When the gas-phase dissociative electron attachment e⁻ + SiHEt → SiEt + H⁻ is calculated with PBE0-D3(BJ)//ωB97X-D3(BJ) (remark: not checked against measurements), the reaction threshold energy from thermochemistry at 0 K is 2.50 eV.

When H2O_ad → OH_ad + H_ad on IrSi (011) (Si-terminated, axes b < a < c) is calculated with rev-vdW-DF2, the O-H bond length in the transition state (breaking bond) is 1.22 angstrom, the TS imaginary mode frequency with a frozen slab (absolute value) is 1156 cm^-1, the transition-state net Bader charge of the adsorbate is -0.29 e and the zero-point energy contribution to the forward activation barrier is -0.15 eV.

When an O atom (bonded to 2 In and 1 Ga; 3.85 Å from the defect) at interstitial H (charge -1; as a hydroxyl; nearest metals In at 2.7 Å, In at 2.7 Å, In at 3.0 Å, In at 3.3 Å and In at 3.5 Å) in amorphous 3:1:1 indium-gallium-zinc oxide is calculated with r2SCAN (remark: not checked against measurements; a learned potential made the glass; it may ionize in a larger cell; metals trap two of the electrons, and in HSE06 such forms are almost never as stable as charge +1; without the cell's charged background, about 0.2 eV higher per unit of positive charge; with the core hole its sign may differ), the initial-state O 1s core-level binding energy shift relative to the O average in the defect-free film is 0.21 eV and the defect-induced initial-state shift in the O 1s binding energy of the same atom is 0.03 eV.

When gas-phase silyl group transfer between TaI5 and SiH4 producing Ta(SiH3)I4 and HI is calculated with ωB97X-D3(BJ), the length of the newly formed Ta–Si bond in the first product is 2.61 angstrom, the Ta-Si Mayer BO (bond formed, product 1) is 0.95, the Hirshfeld charge q(Ta) in the first product is 0.29 e, the r(H–I) for the bond formed in the second product is 1.61 angstrom and the H-I Mayer BO (bond formed, product 2) is 0.99.

We ran RPBE//rev-vdW-DF2 on the elementary step SiCl2N(CH3)2* + * → N(CH3)2* + SiCl2* on Si-terminated NbSi2(10-12) and found that its reaction barrier measured from the adsorbed reactant is 0.49 eV.

When interstitial C at the asymmetric 52.2° grain boundary (3 -4 0)/(2 -11 10) (Σ75) in CsCl-type NiAl (site ranked 14 of 108 from the most stable by a learned potential, 0.81 solute atoms per nm²) is calculated with r2SCAN (remark: may depend on the cell's size), the minimum C–Al separation is 1.98 angstrom and the Voronoi volume of the carbon solute atom is 9.0 Å^3.

When a free-standing (001) slab of monoclinic (P21/c) HfO2 with 6 cation layers (2×1 cell, bare) is calculated with LDA on r2SCAN+rVV10 geometries (remark: not checked against measurements), the E_surf (mean of both faces) is 2.0 J/m², the total energy relative to the bulk m-phase (P21/c) is 545.2 meV per cation and the magnitude of the vacuum potential step across the slab is 0.00 eV.

We ran PBEsol ΔSCF on r2SCAN+rVV10 geometries on a surface Ga atom (bonded to 3 O, and to Br of the adsorbate; 1.1 Å below the adsorbate-free surface's top heavy atom) beside reacted HBr (split into Br (on Ga) and H (on O)) on amorphous InGaZnO4 with 6.9 OH per nm² (coverage 0.86 per nm²) (remark: its lab check passed, but had no case like this; one small patch, and a learned potential made the glass; the surface is metastable, as it has a lower form; other products may be lower) and found that its Ga 2p3/2 relative binding energy (substrate line set to zero) is 0.73 eV.